DFT results

| formula | space group | case | functional | remark | result |
|---|---|---|---|---|---|
| rhombohedral Co2CrGaO6 | R3 | (0001) in-plane biaxial strain of -1.6% | vdW-DF-C09 | - | largest atomic spin magnetic moment 2.403 Bohr magnetons |
| NiBiF5 | C2/c | spins up-down-up-down | DFT-PBEsol | - | largest atomic spin magnetic moment 1.625 Bohr magnetons; relative energy E_rel (ferromagnetic start = 0) -42.05 meV per Ni atom |
| orthorhombic Zr4FeN2 | Cmcm | FM | DFT-r2SCAN | doubtful | largest atomic spin magnetic moment 1.360 Bohr magnetons |
| orthorhombic KMn2Cl7 | Cmmm | - | r²SCAN+rVV10 | not the ground state | largest atomic spin magnetic moment 3.717 Bohr magnetons |